{"compound": "Cu₂MoBr₆", "space_group": "R3̄", "method": "PBEsol+DMFT", "largest long-lived d-shell local moment in the paramagnetic state [μB]": 2.178, "max. instantaneous d moment [μB]": 2.631}
{"compound": "MgAuAg3", "space_group": "Cmcm", "system": "(110) surface, 7.9 Å film", "method": "MACE-MPA-0 (machine-learned potential)", "E_surf [J/m^2]": 0.9}